Computed values

harmonic transition-state theory on optB88-vdW//rev-vdW-DF2 gives the reaction AlH(hfac)* → Al(hfac)* + H* on Ir(111) (hfac: hexafluoroacetylacetonate) (remark: the same calculation in rev-vdW-DF2 missed its lab check on barriers; no saddle was found on the path) a log10 of the backward rate constant in site⁻¹ s⁻¹ at 300 °C and unit coverages of 12.7.